PBEsol on rescaled r2SCAN geometries run on AuAl2 (purple plague) in Fm-3m, cubic, free-standing (110) slab, 1.7 nm thick,, at 300 K, for charge transport in the [001] direction in a slab of 8 atomic planes (remark: not checked against measurements) finished: width-normalised Sharvin conductance GSh/W = 14.2 G₀/nm, ballistic conductance per unit area = 0.647 ×10¹⁵ S/m², bulk-normalized ballistic conductance per area = 0.872, conductivity relative to bulk at the same constant relaxation time = 0.631
PBEsol + non-self-consistent spin-orbit coupling on rescaled r2SCAN geometries run on Ta2Si (ditantalum silicide) in I4/mcm, tetragonal, free-standing (110) slab, 1.16 nm thick,, 11 atomic planes, Ta termination top and bottom, bulk-truncated d12(Ta–Si) = 0.75 Å, 300 K, I ∥ [001] (remark: not checked against measurements) finished: width-normalised Sharvin conductance GSh/W = 8.74 G₀/nm, ballistic conductance per unit area = 0.584 ×10¹⁵ S/m², bulk-normalized ballistic conductance per area = 1.80, conductivity relative to bulk at the same constant relaxation time = 1.35
PBEsol + non-self-consistent spin-orbit coupling on rescaled r2SCAN geometries run on CoSi (cobalt monosilicide) in P213, cubic, free-standing (100) slab, 1.75 nm thick,, 32 atomic planes, top and bottom Co/Si-terminated and truncated 0.87 Å above the next Co/Si plane, ordered F adatoms on the top face at a coverage of 5.2 nm⁻², 300 K, in-plane transport along the better-conducting <100> axis (remark: not checked against measurements; functionals differ widely on its moments) finished: width-normalised Sharvin conductance GSh/W = 4.84 G₀/nm, ballistic conductance per unit area = 0.214 ×10¹⁵ S/m², bulk-normalized ballistic conductance per area = 2.88, conductivity relative to bulk at the same constant relaxation time = 2.05, ballistic conductance normalised by that of the bare film for the same transport direction = 0.862
PBEsol on rescaled r2SCAN geometries run on AlPt in P213, cubic, free-standing (100) slab, 0.73 nm thick,, 6 atomic planes, top and bottom Al/Pt-terminated and truncated 0.92 Å above the next Al/Pt plane, ordered O adatoms on the top face at a coverage of 4.2 nm⁻², 300 K, in-plane transport along the less conducting <100> axis (remark: not checked against measurements) finished: ballistic electrical conductance per unit width with a rigid -0.2 eV shift of the Fermi level = 3.39 G₀/nm, ballistic electrical conductance per unit width with a rigid -0.1 eV shift of the Fermi level = 3.00 G₀/nm, ballistic electrical conductance per unit width with a rigid +0.1 eV shift of the Fermi level = 2.36 G₀/nm, ballistic electrical conductance per unit width with a rigid +0.2 eV shift of the Fermi level = 1.97 G₀/nm
RPBE on rescaled r2SCAN geometries run on HfN in Fm-3m, free-standing 2.93 nm thick (100) film, 13 atomic layers, 300 K, current along [011] (remark: not checked against measurements) finished: width-normalised Sharvin conductance GSh/W = 38.3 G₀/nm, ballistic conductance per unit area = 1.00 ×10¹⁵ S/m², bulk-normalized ballistic conductance per area = 0.886, conductivity relative to bulk at the same constant relaxation time = 0.792
r2SCAN meta-GGA run on Al3Pt2 in P-3m1, trigonal, free-standing (10-10) slab, 0.44 nm thick,, thickness 4 atomic layers, two Al-terminated surfaces, T = 300 K, I ∥ [1-210] (remark: not checked against measurements; very sensitive to the Fermi level) finished: width-normalised Sharvin conductance GSh/W = 2.03 G₀/nm, ballistic conductance per unit area = 0.359 ×10¹⁵ S/m², bulk-normalized ballistic conductance per area = 0.742, conductivity relative to bulk at the same constant relaxation time = 0.438
RPBE on rescaled PBEsol geometries run on Ni (nickel) in Fm-3m, cubic, free-standing (110) slab, 0.73 nm thick,, at 300 K, for charge transport in the [001] direction in a slab of 6 atomic planes (remark: not checked against measurements) finished: ballistic electrical conductance per unit width with a rigid -0.2 eV shift of the Fermi level = 10.4 G₀/nm, ballistic electrical conductance per unit width with a rigid -0.1 eV shift of the Fermi level = 11.5 G₀/nm, ballistic electrical conductance per unit width with a rigid +0.1 eV shift of the Fermi level = 12.8 G₀/nm, ballistic electrical conductance per unit width with a rigid +0.2 eV shift of the Fermi level = 11.6 G₀/nm
PBEsol + non-self-consistent spin-orbit coupling on rescaled r2SCAN geometries run on Re in P63/mmc, free-standing 0.72 nm thick (10-10) film, 6 atomic layers, both faces Re-terminated and cut 0.80 Å above the next layer, 300 K, current along [1-210] (remark: not checked against measurements) finished: width-normalised Sharvin conductance GSh/W = 10.5 G₀/nm, ballistic conductance per unit area = 1.14 ×10¹⁵ S/m², bulk-normalized ballistic conductance per area = 1.17, conductivity relative to bulk at the same constant relaxation time = 0.976
PBEsol + non-self-consistent spin-orbit coupling on rescaled r2SCAN geometries run on TaC in Fm-3m, free-standing 0.39 nm thick (111) film, 3 atomic layers, both faces Ta-terminated, 300 K, current along [1-21] (remark: not checked against measurements) finished: width-normalised Sharvin conductance GSh/W = 4.74 G₀/nm, ballistic conductance per unit area = 0.955 ×10¹⁵ S/m², bulk-normalized ballistic conductance per area = 0.859, conductivity relative to bulk at the same constant relaxation time = 0.309
PBEsol on rescaled r2SCAN geometries run on VSi2 in P6222, free-standing 1.48 nm thick (0001) film, 7 atomic layers, 300 K, current along [11-20] (remark: not checked against measurements) finished: width-normalised Sharvin conductance GSh/W = 7.10 G₀/nm, ballistic conductance per unit area = 0.373 ×10¹⁵ S/m², bulk-normalized ballistic conductance per area = 0.867, conductivity relative to bulk at the same constant relaxation time = 0.834, percentage of ballistic conductance carried by majority-spin electrons = 48 %
PBEsol + non-self-consistent spin-orbit coupling on rescaled r2SCAN geometries run on Ru2Al3 in I4/mmm, free-standing 2.86 nm thick (001) film, 20 atomic layers, both faces Al-terminated and cut 1.26 Å above the next Ru layer, 300 K, current along [010] (remark: not checked against measurements) finished: width-normalised Sharvin conductance GSh/W = 18.0 G₀/nm, ballistic conductance per unit area = 0.489 ×10¹⁵ S/m², bulk-normalized ballistic conductance per area = 0.995, conductivity relative to bulk at the same constant relaxation time = 1.03
RPBE on rescaled r2SCAN geometries run on CuAl2 (copper dialuminide) in I4/mcm, tetragonal, free-standing (101) slab, 0.75 nm thick,, 12-atomic-layer slab, both surfaces Al-terminated, unrelaxed spacing of 0.34 Å to the subsurface Cu layer, ordered Cl adlayer (4.3 atoms/nm²) on the top surface, T = 300 K, transport along [1-1-1] (remark: not checked against measurements) finished: width-normalised Sharvin conductance GSh/W = 5.44 G₀/nm, ballistic conductance per unit area = 0.552 ×10¹⁵ S/m², bulk-normalized ballistic conductance per area = 0.568, conductivity relative to bulk at the same constant relaxation time = 0.296, ballistic conductance normalised by that of the bare film for the same transport direction = 0.867
PBEsol + non-self-consistent spin-orbit coupling on rescaled r2SCAN geometries run on Al3Zr in I4/mmm, free-standing 2 nm thick (101) film, D023 structure, 41 atomic layers, both faces Al-terminated and cut 0.49 Å above the next Al layer, 300 K, current along [010] (remark: not checked against measurements) finished: width-normalised Sharvin conductance GSh/W = 9.29 G₀/nm, ballistic conductance per unit area = 0.361 ×10¹⁵ S/m², bulk-normalized ballistic conductance per area = 0.819, conductivity relative to bulk at the same constant relaxation time = 0.445
DFT (PBEsol) run on Co (cobalt) in Fm-3m, cubic, free-standing (110) slab, 1.84 nm thick,, at 300 K, for charge transport in the [1-10] direction in a slab of 15 atomic planes (remark: not checked against measurements; a lower magnetic state may have been missed) finished: width-normalised Sharvin conductance GSh/W = 32.3 G₀/nm, ballistic conductance per unit area = 1.36 ×10¹⁵ S/m², bulk-normalized ballistic conductance per area = 0.819, conductivity relative to bulk at the same constant relaxation time = 0.783, percentage of ballistic conductance carried by majority-spin electrons = 38 %
PBEsol + non-self-consistent spin-orbit coupling on rescaled r2SCAN geometries run on Pt2Si (diplatinum silicide) in I4/mmm, tetragonal, free-standing (001) slab, 0.7 nm thick,, thickness 5 atomic layers, two Si-terminated surfaces, T = 300 K, I ∥ [110] (remark: not checked against measurements) finished: width-normalised Sharvin conductance GSh/W = 5.70 G₀/nm, ballistic conductance per unit area = 0.638 ×10¹⁵ S/m², bulk-normalized ballistic conductance per area = 1.24, conductivity relative to bulk at the same constant relaxation time = 0.714
r2SCAN meta-GGA run on Al3Os2 in I4/mmm, tetragonal, free-standing (101) slab, 0.67 nm thick,, [1-1-1] transport at 300 K, 11-atomic-layer slab with two Al-terminated surfaces, each cleaved 0.59 Å above the underlying Al layer (remark: not checked against measurements) finished: ballistic electrical conductance per unit width with a rigid -0.2 eV shift of the Fermi level = 3.61 G₀/nm, ballistic electrical conductance per unit width with a rigid -0.1 eV shift of the Fermi level = 4.07 G₀/nm, ballistic electrical conductance per unit width with a rigid +0.1 eV shift of the Fermi level = 3.23 G₀/nm, ballistic electrical conductance per unit width with a rigid +0.2 eV shift of the Fermi level = 3.00 G₀/nm
r2SCAN meta-GGA run on ScAl2 in Fd-3m, cubic, free-standing (111) slab, 0.65 nm thick,, 5 atomic planes, Al termination top and bottom, bulk-truncated d12(Al–Sc) = 1.64 Å, 300 K, I ∥ [10-1] (remark: not checked against measurements; very sensitive to the Fermi level) finished: width-normalised Sharvin conductance GSh/W = 3.69 G₀/nm, ballistic conductance per unit area = 0.437 ×10¹⁵ S/m², bulk-normalized ballistic conductance per area = 0.803, conductivity relative to bulk at the same constant relaxation time = 0.688
PBEsol on rescaled r2SCAN geometries run on AlSc in Pm-3m, cubic, free-standing (111) slab, 3.02 nm thick,, thickness 31 atomic layers, two Al-terminated surfaces, T = 300 K, I ∥ [10-1] (remark: not checked against measurements) finished: ballistic electrical conductance per unit width with a rigid -0.2 eV shift of the Fermi level = 10.8 G₀/nm, ballistic electrical conductance per unit width with a rigid -0.1 eV shift of the Fermi level = 10.0 G₀/nm, ballistic electrical conductance per unit width with a rigid +0.1 eV shift of the Fermi level = 10.7 G₀/nm, ballistic electrical conductance per unit width with a rigid +0.2 eV shift of the Fermi level = 11.2 G₀/nm
PBEsol on rescaled r2SCAN geometries run on IrAl3 in P63/mmc, hexagonal, free-standing (0001) slab, 0.77 nm thick,, 6 atomic layers, Al termination top and bottom, bulk-truncated d12 = 1.32 Å to the mixed Al/Ir layer, 300 K, I ∥ [11-20] (remark: not checked against measurements) finished: width-normalised Sharvin conductance GSh/W = 5.48 G₀/nm, ballistic conductance per unit area = 0.549 ×10¹⁵ S/m², bulk-normalized ballistic conductance per area = 2.05, conductivity relative to bulk at the same constant relaxation time = 2.16, proportion of the ballistic conductance G_bal in the spin channel with the higher transmission = 50 %
PBEsol on rescaled r2SCAN geometries run on OsSi (osmium monosilicide) in Pm-3m, cubic, free-standing (111) slab, 0.76 nm thick,, thickness 9 atomic layers, two Si-terminated surfaces, T = 300 K, I ∥ [10-1] (remark: not checked against measurements) finished: width-normalised Sharvin conductance GSh/W = 6.47 G₀/nm, ballistic conductance per unit area = 0.657 ×10¹⁵ S/m², bulk-normalized ballistic conductance per area = 1.40, conductivity relative to bulk at the same constant relaxation time = 0.738
r2SCAN meta-GGA run on HfSi2 (hafnium disilicide) in Cmcm, orthorhombic, free-standing (010) slab, 0.97 nm thick,, 6 atomic planes, Si termination top and bottom, bulk-truncated d12(Si–Hf) = 2.10 Å, 300 K, I ∥ [001] (remark: not checked against measurements) finished: width-normalised Sharvin conductance GSh/W = 10.1 G₀/nm, ballistic conductance per unit area = 0.802 ×10¹⁵ S/m², bulk-normalized ballistic conductance per area = 1.92, conductivity relative to bulk at the same constant relaxation time = 1.45
RPBE on rescaled r2SCAN geometries run on NiSi (nickel monosilicide) in Pnma, orthorhombic, free-standing (001) slab, 1.11 nm thick,, 16-atomic-layer slab, both surfaces Si-terminated, unrelaxed spacing of 0.59 Å to the subsurface Ni layer, ordered O adlayer (5.9 atoms/nm²) on the top surface, T = 300 K, transport along [100] (remark: not checked against measurements) finished: width-normalised Sharvin conductance GSh/W = 6.87 G₀/nm, ballistic conductance per unit area = 0.470 ×10¹⁵ S/m², bulk-normalized ballistic conductance per area = 0.738, conductivity relative to bulk at the same constant relaxation time = 0.463, ballistic conductance normalised by that of the bare film for the same transport direction = 1.13
RPBE on rescaled r2SCAN geometries run on RuSi (ruthenium monosilicide) in Pm-3m, cubic, free-standing (100) slab, 3.06 nm thick,, thickness 21 atomic layers, two Si-terminated surfaces, T = 300 K, I ∥ [011] (remark: not checked against measurements) finished: ballistic electrical conductance per unit width with a rigid -0.2 eV shift of the Fermi level = 21.0 G₀/nm, ballistic electrical conductance per unit width with a rigid -0.1 eV shift of the Fermi level = 20.2 G₀/nm, ballistic electrical conductance per unit width with a rigid +0.1 eV shift of the Fermi level = 18.1 G₀/nm, ballistic electrical conductance per unit width with a rigid +0.2 eV shift of the Fermi level = 18.3 G₀/nm
PBEsol on rescaled r2SCAN geometries run on TiSi2 (titanium disilicide) in Fddd, orthorhombic, free-standing (010) slab, 1.24 nm thick,, a the smallest lattice constant and c the largest, thickness 18 atomic layers, Si outermost on each face with the cut 0.72 Å above the next Ti layer, ordered one-sided adsorption of 4.9 F atoms per square nanometer on top, conduction parallel to [100] at 300 K (remark: not checked against measurements) finished: ballistic electrical conductance per unit width with a rigid -0.2 eV shift of the Fermi level = 8.15 G₀/nm, ballistic electrical conductance per unit width with a rigid -0.1 eV shift of the Fermi level = 7.91 G₀/nm, ballistic electrical conductance per unit width with a rigid +0.1 eV shift of the Fermi level = 6.20 G₀/nm, ballistic electrical conductance per unit width with a rigid +0.2 eV shift of the Fermi level = 5.61 G₀/nm
PBEsol on rescaled r2SCAN geometries run on Ru (ruthenium) in P63/mmc, hexagonal, free-standing (11-20) slab, 0.68 nm thick,, 5 layers of atoms, upper face decorated with ordered fluorine adatoms (5 nm⁻²), J ∥ [1-100], T = 300 K (remark: not checked against measurements; functionals differ widely on its moments) finished: width-normalised Sharvin conductance GSh/W = 6.05 G₀/nm, ballistic conductance per unit area = 0.697 ×10¹⁵ S/m², bulk-normalized ballistic conductance per area = 0.492, conductivity relative to bulk at the same constant relaxation time = 0.157, ballistic conductance normalised by that of the bare film for the same transport direction = 0.848
PBEsol on rescaled r2SCAN geometries run on HfAl3 in I4/mmm, tetragonal, free-standing (112) slab, 1.17 nm thick,, D0₂₂ (tI8) phase, 5-atomic-layer film, temperature 300 K, current flowing along [11-1] (remark: not checked against measurements) finished: width-normalised Sharvin conductance GSh/W = 6.49 G₀/nm, ballistic conductance per unit area = 0.429 ×10¹⁵ S/m², bulk-normalized ballistic conductance per area = 0.885, conductivity relative to bulk at the same constant relaxation time = 0.554
PBEsol on rescaled r2SCAN geometries run on Al3Cu2 in P-3m1, trigonal, free-standing (11-20) slab, 1.23 nm thick,, at 300 K, for charge transport in the [1-100] direction in a slab of 6 atomic planes (remark: not checked against measurements) finished: width-normalised Sharvin conductance GSh/W = 7.61 G₀/nm, ballistic conductance per unit area = 0.480 ×10¹⁵ S/m², bulk-normalized ballistic conductance per area = 0.811, conductivity relative to bulk at the same constant relaxation time = 0.617
RPBE on rescaled r2SCAN geometries run on PdSi (palladium monosilicide) in Pnma, orthorhombic, free-standing (100) slab, 0.56 nm thick,, 8 atomic planes, Si termination top and bottom, bulk-truncated d12(Si–Pd) = 0.97 Å, 300 K, I ∥ [001] (remark: not checked against measurements) finished: width-normalised Sharvin conductance GSh/W = 3.21 G₀/nm, ballistic conductance per unit area = 0.440 ×10¹⁵ S/m², bulk-normalized ballistic conductance per area = 0.995, conductivity relative to bulk at the same constant relaxation time = 0.458
RPBE on rescaled r2SCAN geometries run on RhSi (rhodium silicide) in Pnma, orthorhombic, free-standing (010) slab, 0.46 nm thick,, at 300 K, for charge transport in the [001] direction in a slab of 3 atomic planes (remark: not checked against measurements; functionals differ widely on its moments) finished: width-normalised Sharvin conductance GSh/W = 3.51 G₀/nm, ballistic conductance per unit area = 0.580 ×10¹⁵ S/m², bulk-normalized ballistic conductance per area = 2.55, conductivity relative to bulk at the same constant relaxation time = 2.62, percentage of ballistic conductance carried by majority-spin electrons = 55 %